First-principles data

Task: estimate the transition-state theory with Eckart tunneling on PW6B95-D3(BJ)//ωB97X-D3(BJ) result for the gas-phase Cl2 oxidative addition to Rh(Me-amd)(CO)2 (product Rh(Me-amd)Cl2(CO)2) (Me-amd: N,N'-dimethylacetamidinate) (remark: the same calculation in ωB97M-V missed its lab check on rates; spin-contaminated; may be far slower at low pressure).
Answer: log10 k_HPL at 100 °C (k in cm³/molecule/s) -17.4, log10 k_HPL at 200 °C (k in cm³/molecule/s) -16.6, log10 k_HPL at 300 °C (k in cm³/molecule/s) -16.0 and log10 k_HPL at 400 °C (k in cm³/molecule/s) -15.6

Q: What does transition-state theory with Eckart tunneling on CCSD(T)//ωB97X-D3(BJ) give for the gas-phase conversion of AlH(CH3)(OH) to AlH(OH)2 via protonolysis by H2O with release of CH4 (remark: the same calculation in ωB97M-V missed its lab check on rates; overstated, as the saddle lies below the reactants)?
A: The log10 k_HPL at 100 °C (k in cm³/molecule/s) is -13.6, the log10 k_HPL at 200 °C (k in cm³/molecule/s) is -13.6, the log10 k_HPL at 300 °C (k in cm³/molecule/s) is -13.5 and the log10 k_HPL at 400 °C (k in cm³/molecule/s) is -13.4.

Task: estimate the transition-state theory with Eckart tunneling on ωB97M-V//ωB97X-D3(BJ) result for the gas-phase protolysis HfCl4 + HBr → HfBrCl3 + HCl (remark: this method missed its lab check on rates).
Answer: log10 k_HPL at 100 °C (k in cm³/molecule/s) -17.0, log10 k_HPL at 200 °C (k in cm³/molecule/s) -16.1, log10 k_HPL at 300 °C (k in cm³/molecule/s) -15.4 and log10 k_HPL at 400 °C (k in cm³/molecule/s) -15.0

Task: estimate the transition-state theory with Eckart tunneling on PW6B95-D3(BJ)//ωB97X-D3(BJ) result for the gas-phase protolysis MoHCp2F + HF → MoCp2F2 + H2 (remark: the same calculation in ωB97M-V missed its lab check on rates).
Answer: log10 k_HPL at 100 °C (k in cm³/molecule/s) -35.9, log10 k_HPL at 200 °C (k in cm³/molecule/s) -30.9, log10 k_HPL at 300 °C (k in cm³/molecule/s) -27.7 and log10 k_HPL at 400 °C (k in cm³/molecule/s) -25.4

Q: What does transition-state theory with Eckart tunneling on CCSD(T)//ωB97X-D3(BJ) give for the gas-phase conversion of Ta(CH3)3Cl2 to Ta(CH3S)(CH3)2Cl2 via protonolysis by CH3SH with release of CH4 (remark: the same calculation in ωB97M-V missed its lab check on rates; its basis overbinds saddles with such heavy atoms, so the barrier is probably too low)?
A: The log10 k_HPL at 100 °C (k in cm³/molecule/s) is -23.2, the log10 k_HPL at 200 °C (k in cm³/molecule/s) is -21.6, the log10 k_HPL at 300 °C (k in cm³/molecule/s) is -20.4 and the log10 k_HPL at 400 °C (k in cm³/molecule/s) is -19.6.

Q: What does transition-state theory with Eckart tunneling on r2SCAN-D4//ωB97X-D3(BJ) give for the gas-phase protolysis IrCl3 + H2O2 → Ir(OOH)Cl2 + HCl (remark: the same calculation in ωB97M-V missed its lab check on rates; overstated, as the saddle lies below the reactants; strong spin-orbit coupling is left out)?
A: The log10 k_HPL at 100 °C (k in cm³/molecule/s) is -10.4, the log10 k_HPL at 200 °C (k in cm³/molecule/s) is -10.5, the log10 k_HPL at 300 °C (k in cm³/molecule/s) is -10.9 and the log10 k_HPL at 400 °C (k in cm³/molecule/s) is -11.3.

Q: What does transition-state theory with Eckart tunneling on ωB97M-V//ωB97X-D3(BJ) give for the vapor-phase oxidative addition (OA) step Pt(CH3)2(CO)2 + CH3OH → PtH(CH3O)(CH3)2(CO)2 (remark: this method missed its lab check on rates; may be far slower at low pressure)?
A: The log10 k_HPL at 100 °C (k in cm³/molecule/s) is -54.3, the log10 k_HPL at 200 °C (k in cm³/molecule/s) is -46.0, the log10 k_HPL at 300 °C (k in cm³/molecule/s) is -40.5 and the log10 k_HPL at 400 °C (k in cm³/molecule/s) is -36.7.

Task: estimate the transition-state theory with Eckart tunneling on r2SCAN-D4//ωB97X-D3(BJ) result for the vapor-phase oxidative addition (OA) step Mo(CH2CHCHCH2)2 + NH3 → MoH(CH2CHCHCH2)2(NH2) (remark: the same calculation in ωB97M-V missed its lab check on rates; needs a change of spin, so may be far slower; another path, which needs no crossing of spins, may set the rate; may be far slower at low pressure).
Answer: log10 of the high-pressure-limit rate constant (cm³ molecule⁻¹ s⁻¹) for the singlet pathway at 100 °C -15.9, log10 of the high-pressure-limit rate constant (cm³ molecule⁻¹ s⁻¹) for the singlet pathway at 200 °C -15.8, log10 of the high-pressure-limit rate constant (cm³ molecule⁻¹ s⁻¹) for the singlet pathway at 300 °C -15.6 and log10 of the high-pressure-limit rate constant (cm³ molecule⁻¹ s⁻¹) for the singlet pathway at 400 °C -15.5

Q: What does transition-state theory with Eckart tunneling on PW6B95-D3(BJ)//ωB97X-D3(BJ) give for the gas-phase ligand exchange Ta((CH3)3CN)(N(CH3)2)3 + SiH2I2 → Ta((CH3)3CN)(N(CH3)2)2I + SiH2IN(CH3)2 (remark: not checked against measurements; a far lower saddle may exist; overstated, as the saddle lies below the reactants)?
A: The log10 k_HPL at 100 °C (k in cm³/molecule/s) is -13.7, the log10 k_HPL at 200 °C (k in cm³/molecule/s) is -14.4, the log10 k_HPL at 300 °C (k in cm³/molecule/s) is -14.9 and the log10 k_HPL at 400 °C (k in cm³/molecule/s) is -15.2.

Q: What does transition-state theory with Eckart tunneling on r2SCAN-D4//ωB97X-D3(BJ) give for the gas-phase protolysis MoO(OH)Cl3 + H2O → MoO(OH)2Cl2 + HCl (remark: the same calculation in ωB97M-V missed its lab check on rates)?
A: The log10 k_HPL at 100 °C (k in cm³/molecule/s) is -13.0, the log10 k_HPL at 200 °C (k in cm³/molecule/s) is -13.3, the log10 k_HPL at 300 °C (k in cm³/molecule/s) is -13.4 and the log10 k_HPL at 400 °C (k in cm³/molecule/s) is -13.4.

Q: What does transition-state theory with Eckart tunneling on PBE0-D3(BJ)//ωB97X-D3(BJ) give for the gas-phase abstraction Pt(acac)2 + CH3 → Pt(CH3C(O)CHC(CH2)O)(acac) + CH4 (acac: acetylacetonate) (remark: not checked against measurements)?
A: The log10 k_HPL at 100 °C (k in cm³/molecule/s) is -15.3, the log10 k_HPL at 200 °C (k in cm³/molecule/s) is -14.8, the log10 k_HPL at 300 °C (k in cm³/molecule/s) is -14.4 and the log10 k_HPL at 400 °C (k in cm³/molecule/s) is -14.1.

Q: What does transition-state theory with Eckart tunneling on ωB97M-V//ωB97X-D3(BJ) give for the gas-phase conversion of SiH3Br to SiH4 via protonolysis by H2 with release of HBr (remark: this method missed its lab check on rates)?
A: The log10 k_HPL at 100 °C (k in cm³/molecule/s) is -42.8, the log10 k_HPL at 200 °C (k in cm³/molecule/s) is -36.2, the log10 k_HPL at 300 °C (k in cm³/molecule/s) is -31.8 and the log10 k_HPL at 400 °C (k in cm³/molecule/s) is -28.7.

Q: What does transition-state theory with Eckart tunneling on ωB97M-V//ωB97X-D3(BJ) give for the gas-phase ligand exchange MoI4 + SiH3N(CH3)2 → Mo(N(CH3)2)I3 + SiH3I (remark: not checked against measurements)?
A: The log10 k_HPL at 100 °C (k in cm³/molecule/s) is -19.1, the log10 k_HPL at 200 °C (k in cm³/molecule/s) is -18.4, the log10 k_HPL at 300 °C (k in cm³/molecule/s) is -17.9 and the log10 k_HPL at 400 °C (k in cm³/molecule/s) is -17.5.

Q: What does transition-state theory with Eckart tunneling on r2SCAN-D4//ωB97X-D3(BJ) give for the gas-phase oxidative addition Ir(hfac)(CO)2 + HCl → IrH(hfac)Cl(CO)2 (hfac: hexafluoroacetylacetonate) (remark: the same calculation in ωB97M-V missed its lab check on rates; may be far slower at low pressure)?
A: The log10 k_HPL at 100 °C (k in cm³/molecule/s) is -21.5, the log10 k_HPL at 200 °C (k in cm³/molecule/s) is -19.7, the log10 k_HPL at 300 °C (k in cm³/molecule/s) is -18.6 and the log10 k_HPL at 400 °C (k in cm³/molecule/s) is -17.7.

Q: What does transition-state theory with Eckart tunneling on PW6B95-D3(BJ)//ωB97X-D3(BJ) give for the vapor-phase oxidative addition (OA) step Ir(CH2CHCH2)(CO)3 + HI → IrH(CH2CHCH2)I(CO)3 (remark: the same calculation in ωB97M-V missed its lab check on rates; part of the path wasn't followed, so the barrier may be higher; may be far slower at low pressure)?
A: The log10 k_HPL at 100 °C (k in cm³/molecule/s) is -18.5, the log10 k_HPL at 200 °C (k in cm³/molecule/s) is -17.4, the log10 k_HPL at 300 °C (k in cm³/molecule/s) is -16.6 and the log10 k_HPL at 400 °C (k in cm³/molecule/s) is -16.1.

Task: estimate the transition-state theory with Eckart tunneling on ωB97M-V//ωB97X-D3(BJ) result for the gas-phase insertion SiCl(CH3)3 + SiF2 → CH3SiCl(CH3)SiF2CH3 (remark: this method missed its lab check on rates; may be far slower at low pressure).
Answer: log10 k_HPL at 100 °C (k in cm³/molecule/s) -36.9, log10 k_HPL at 200 °C (k in cm³/molecule/s) -32.3, log10 k_HPL at 300 °C (k in cm³/molecule/s) -29.2 and log10 k_HPL at 400 °C (k in cm³/molecule/s) -27.0